Calculations on tetragonal CCrNNb [No. 123] with HSEsol yield a maximum local spin moment of 2.717 μ_B.

With r2SCAN, we obtain for hexagonal Cl$_{3}$CoK [No. 194] a maximum local spin moment of 2.620 μ_B.

Calculations on Tl3FeCl5 [Fmmm] with PBEsol yield a maximum local spin moment of 3.294 μ_B.

Calculations on a neutral antimony vacancy defect in half-Heusler ErPtSb (supercell of 24 atoms) with HSE12s yield a maximum local spin moment of 3.035 μ_B.